Q: What does r2SCAN molecular dynamics give for the recoil ejection of F from the surface of H-passivated Si0.5Ge0.5(100)-2×1 (one H on every dimer atom) after an uptake of 3.3 HF/nm² (kick along the outward normal to the F atom, which has 1 F-Si bond to the surface and is outermost, 1.22 nm² cell at 0 K, one trajectory after a recoil of 8.195 eV)?
A: The rise in potential energy 76.06 fs into the simulation is 6.75 eV.